Calculated properties

SnSi2 [P3m1] by WC (remark: doubtful: it includes the strain energy of another functional's geometry) => ΔEf 0.13 eV per atom